α-Al2O3, Ta dopant on an Al site, overall spin moment 2 μB when the defect charge is 0, 3 μB when it is -1 / DD-r2SCAN / trap level E_t − E_v (0/-1): 7.81 eV / trap depth E_c − E_t (0/-1): 2.34 eV
interstitial O in amorphous In-Ga-Zn oxide (In:Ga:Zn = 1:4:1), at a site where it rests at charge 0 as a peroxide ion, with O bonded to Ga at 1.94 Å, In at 2.22 Å, and O bonded to Ga at 1.93 Å, Ga at 2.27 Å / r2SCAN (remark: a learned potential made the glass; not checked against measurements, and a related check on crystals missed; one site in one model) / trap level E_t − E_v (0/-2): 0.53 eV
an extra Rh atom in amorphous Si4O5N2, mean over cells' lowest sites / r2SCAN+rVV10 on r2SCAN geometries (remark: not checked against measurements; a learned potential made the glass) / trap level E_t − E_v (+2/+1): 0.03 eV / trap level E_t − E_v (+1/0): 1.35 eV / trap level E_t − E_v (0/-1): 2.69 eV
β-SiC, Mn dopant on a Si site, overall spin moment 2 μB when the defect charge is +1, 3 μB when it is 0 / HSE06 / trap level E_t − E_v (+1/0): 1.14 eV / trap depth E_c − E_t (+1/0): 1.08 eV
rutile MgF2, vanadium dopant on a Mg site / DD-RSH-CAM (remark: less sure for a partly filled d or f shell; the carriers may be the host's own; a charge may not be stable; the host's gap may be too wide; this method missed its lab check) / trap level E_t − E_v (+3/+2): 1.18 eV / trap depth E_c − E_t (+3/+2): 13.04 eV
bixbyite In2O3, complex formed by an In vacancy and a Ti dopant on an In site, first In site 6-coordinate by O, mean 2.18 Å, second In site 6-coordinate by O, mean 2.19 Å, spin-only moments 2 μB (charge +2) and 1 μB (charge +1) / HISS (remark: the same atoms are lower as another defect; this method missed its lab check) / trap level E_t − E_v (+2/+1): 1.08 eV / trap depth E_c − E_t (+2/+1): 2.47 eV
polar orthorhombic ZrO2, Re dopant on a Zr site / DD-RSH-CAM (remark: spin-orbit coupling matters here, and is left out; less sure for a partly filled d or f shell; an unsure finite-size correction) / trap level E_t − E_v (-4/-5): 5.53 eV / trap depth E_c − E_t (-4/-5): 0.94 eV
rutile TiO2, Au dopant on a Ti site, overall spin moment 0 μB when the defect charge is -1, 1 μB when it is -2 / HISS (remark: depends on the cell's size; a lower state was found; this method missed its lab check) / trap level E_t − E_v (-1/-2): 2.83 eV / trap depth E_c − E_t (-1/-2): 1.33 eV
HfZrO4 (P21, No. 4), Cd dopant on a Hf site, chemically ordered alloy / DD-RSH-CAM / trap level E_t − E_v (0/-2): 1.88 eV / trap depth E_c − E_t (0/-2): 4.84 eV
wurtzite AlN, complex formed by a Hf dopant on an Al site and a B dopant on an Al site, lowest-energy configuration for each charge state / HSE06 (remark: the spin is unsure; not checked against measurements) / trap level E_t − E_v (0/-1): 5.07 eV / d(E_T − E_V)/dp, 0/-1 level: 44 meV/GPa / pressure coefficient of E_C − ε(0/-1): 0 meV/GPa
an extra Co atom in amorphous La2O3, mean over cells' lowest sites / PBEsol on r2SCAN geometries (remark: not checked against measurements; a learned potential made the glass; this method may prefer other sites; charge or spin leaves the guest in some cells) / trap level E_t − E_v (+3/+2): 0.53 eV
zinc-blende ZnS (F-43m, No. 216), Re dopant on a Zn site / HSE06 (remark: spin-orbit coupling matters here, and is left out; less sure for a partly filled d or f shell; a charge may not be stable; the host's gap may be too narrow) / trap level E_t − E_v (+3/+2): 0.14 eV / trap depth E_c − E_t (+3/+2): 3.23 eV / trap level E_t − E_v (0/-1): 3.32 eV / trap depth E_c − E_t (0/-1): 0.06 eV
monoclinic HfO2 (P21/c), N on O's site next to N on O's site, on the O site with 3 Hf neighbours at a mean 2.08 Å and the O site with 3 Hf neighbours at a mean 2.08 Å, net spin 0 μB at charge 0 and 1 μB at charge -1, in a metastable form at charge -1 / HISS (remark: it has rearranged away from the named sites; one charge is never the lowest (negative U); this method missed its lab check) / trap level E_t − E_v (0/-1): 5.67 eV / trap depth E_c − E_t (0/-1): 0.91 eV
cubic Mg3CdTe4 (P-43m, No. 215), Si in an interstitial position, chemically ordered alloy / HSE06 (remark: a lower state may be missing; the guest may have taken a host atom's site; spin-orbit coupling matters here, and is left out; the host's gap may be too narrow; this method missed its lab check) / trap level E_t − E_v (+4/+2): 0.36 eV / trap depth E_c − E_t (+4/+2): 2.39 eV
zinc-blende GaAs (F-43m), Cu on Ga's site next to Se on As's site, in its lowest form at each charge / HSE06 / trap level E_t − E_v (0/-1): 0.24 eV / d(E_T − E_V)/dp, 0/-1 level: -2 meV/GPa / pressure coefficient of E_C − ε(0/-1): 119 meV/GPa
MgZnO2 (Pmc21), Rh on Zn's site, an ordered alloy / DD-RSH-CAM (remark: less sure for a partly filled d or f shell; the host's gap may be too wide) / trap level E_t − E_v (+3/+2): 0.83 eV / trap depth E_c − E_t (+3/+2): 4.91 eV / trap level E_t − E_v (+2/+1): 1.82 eV / trap depth E_c − E_t (+2/+1): 3.91 eV / trap level E_t − E_v (+1/0): 2.87 eV / trap depth E_c − E_t (+1/0): 2.87 eV